Simulation summary

transition-state theory on rev-vdW-DF2//r2SCAN+rVV10 predicts that the reaction C6H13F3NSi* → C3H4F3* + C3H9NSi* at a full inhibitor layer of (dimethylamino)dimethyl(3,3,3-trifluoropropyl)silane (bound by SiMe2(C2H4CF3)(NMe2) → SiC6H13NF3* + CH3*; 1.3 per nm²) on bare W(110) (1.48 nm² cell) (remark: r2SCAN+rVV10 missed its lab check on layers' densities and losses; the products may lie far above their lowest places; with estimated vibrations) has a log10 k$_{r}$ (reverse reaction, k$_{r}$ in s⁻¹) at 250 °C of 7.6.
transition-state theory on rev-vdW-DF2//r2SCAN+rVV10 gives the reaction [C6H9]* + RuO4 → [C6H9]O2RuO2* at a full inhibitor layer of 1-hexyne (bound by BuCCH → C6H9* + ½ H2; 5.6 per nm²), less one molecule per cell, on bare TiN(100) (1.78 nm² cell, gas at 10 Pa) (remark: not checked against measurements; an unconfirmed saddle; its electronic state is in doubt; other bonds change too; with estimated vibrations) a log10 k$_{r}$ (reverse reaction, k$_{r}$ in s⁻¹) at 250 °C of 9.8 and a log10 of the probability of reaction per gas-surface collision at 250 °C of 0.0.